| crystal | case | theory | shortest bond from adsorbate N to surface Ru [Å] |
|---|---|---|---|
| NH3 on θ = 0.25 ML O (hcp hollows, 2×2) on Ru(0001) | adsorbed as the whole molecule, 0.99 per square nanometre | RPBE | 2.24 |
| NH3 adsorbed on bare RuAl(110) | coverage 1.00 per nm², intact | rev-vdW-DF2 | 2.23 |
| clean RuO2(110) with adsorbed NH3 | adsorbed as the whole molecule, 0.85 per square nanometre | rev-vdW-DF2 | 2.14 |